Calculations on a Si dangling bond (backed by two C and one N) near the interface of nitrided SiO2 on 4H-SiC(11-20) (0.6 Å into the 4H-SiC from interface 1, total charge 0, reaction: Si• + NH3 → Si-NH2 + H) with r²SCAN+rVV10 + transition-state theory with a kT/h prefactor (remark: one path at one site in one model; the bonds that change differ from those named; not checked against measurements) yield a log10 of the zero-point-corrected forward rate per second (at 125 °C) of 0.7, a log10 of the zero-point-corrected forward rate per second (at 400 °C) of 5.9, a log10 of the zero-point-corrected reverse rate per second (at 125 °C) of 9.7 and a log10 of the zero-point-corrected reverse rate per second (at 400 °C) of 11.2. Calculations on Ag migration by the vacancy mechanism in WC in P-6m2 (on C's site, paired with a vacancy of C, rich limits set by the pure elements or spontaneous vacancies, ignoring other compounds) with r²SCAN (remark: this method missed its lab check; an upper bound; diffusion in real samples may be far faster) yield an activation energy of diffusion with equilibrium vacancies (W-rich) of 5.23 eV and an activation energy of diffusion with equilibrium vacancies (C-rich) of 5.69 eV. With ωB97M-V//ωB97X-D3(BJ), we obtain for the reaction Si(GeH3)Cl3⁺(g) → Si(GeH3)Cl2(g) + Cl⁺(g) (remark: not checked against measurements) a dissociation energy at 0 K of 8.04 eV. With RPBE, we obtain for Si impurity in the Σ7 (0001) twist GB of hcp Ru (solute coverage of one atom per 1.33 nm²) (remark: the same calculation in r2SCAN missed its lab check) a segregation energy from a substitutional site in bulk Ru (negative if bound) (most stable site) of -0.60 eV.